Simulation summary

| Formula | Symmetry | Theory | Total (electronic + ionic) dielectric constant |
|---|---|---|---|
| monoclinic ordered Cs0.5Li0.5F | C2/c | r2SCAN | 7.9 |
| triclinic lithium aluminum molybdate (LiAlMo2O8) | P-1 | r2SCAN | 8.9 |
| trigonal BaIrSbO6 | P312 | r2SCAN and HSE06 | 11.0 |
| monoclinic ZnSbF5 | P2_1/c | r2SCAN | 10.6 |
| monoclinic La3Si2O7Cl3 | P2_1 | r2SCAN | 13.7 |
| orthorhombic Ba(OCN)I | Pnma | r2SCAN | 7.5 |
| Sr3GeSe4 | Pmn21 | r2SCAN and r2SCAN+rVV10 | 36.5 |
| Mg2In3CrS8 | R-3m | r2SCAN and HSE06 | 10.8 |
| beta-BaMo2TeO9 | - | r2SCAN | 20.8 |
| triclinic ZnNi2AsO6 | P1 | r2SCAN+U and HSE06 | 12.9 |
| BaY2Si2O7F2 | P-1 | r2SCAN | 9.9 |
| cubic Ca2Sn | Fm-3m | r2SCAN | 14.9 |
| rhombohedral Ba3CaPdO6 | R-3c | r2SCAN | 14.4 |
| orthorhombic Ca4BiNTe | Cmcm | r2SCAN and r2SCAN+rVV10 | 17.3 |
| orthorhombic SrLaCuTe2Se | Cmcm | r2SCAN and r2SCAN+rVV10 | 15.2 |
| rhombohedral Ba3LaScS6 | R-3c | r2SCAN and r2SCAN+rVV10 | 14.7 |
| cubic thallous cobaltinitrite (Tl3Co(NO2)6) | Fm-3 | r2SCAN+U | 15.4 |
| orthorhombic Ba5(BO3)3Br | C222_1 | r2SCAN | 12.0 |
| monoclinic BaMgSnTe3 | P2_1/m | r2SCAN and r2SCAN+rVV10 | 20.1 |
| trigonal BaVSbO6 | P-31c | r2SCAN | 24.9 |
| triclinic La4Zr3O12 | P-1 | r2SCAN | 22.5 |
| Ba2CoTeO6 | Fm-3m | r2SCAN+U and HSE06 | 15.9 |
| cubic Cd3BeTe4 | P-43m | r2SCAN and r2SCAN+rVV10 | 10.2 |
| trigonal Sr3Mg2Cu2Sb4 | P-3m1 | r2SCAN and r2SCAN+rVV10 | 15.8 |
| monoclinic Cd2Zn2Te3Se | C2 | r2SCAN and r2SCAN+rVV10 | 10.5 |
| Bi2ZnPdO6 | R3 | r2SCAN | 36.3 |
| monoclinic Cu2CdGeTe2S2 | C2 | r2SCAN | 14.1 |
| orthorhombic TlMo2O2Cl7 | Pmmn | r2SCAN+U+rVV10 and HSE06 | 7.5 |
| Mg3Cr2Si3O12 | Ia-3d | r2SCAN+U and HSE06 | 13.6 |
| rhombohedral C3S | - | r2SCAN | 9.6 |
| monoclinic InSb3S6 | P2_1/m | r2SCAN and r2SCAN+rVV10 | 25.2 |
| Li3Nb4O12 | P1 | r2SCAN and HSE06 | 39.2 |